Zn diffusion along the Σ7 (321)[-111] symmetric tilt grain boundary in fcc Rh by RPBE (remark: the same calculation in r2SCAN missed its lab check) => segregation energy from its most stable site in bulk Rh (negative if bound) -0.14 eV